Calculated properties

Formula, System, Functional, Remark, Transition level above valence band of amorphous La2O3 (0/-2) [eV], Transition level below conduction band of amorphous La2O3 (0/-2) [eV], Transition level above valence band of amorphous HfO2 (0/-2) [eV], Transition level below conduction band of amorphous HfO2 (0/-2) [eV]
O vacancy near the amorphous La₂O₃/amorphous HfO₂ interface, "a-HfO₂ side, 4.1 Å from interface 2, site with 3 Hf nearest neighbors", HSE, one site in one model; the glass itself may hold the carrier; this method missed its lab check, 4.21, 0.51, 4.96, 0.60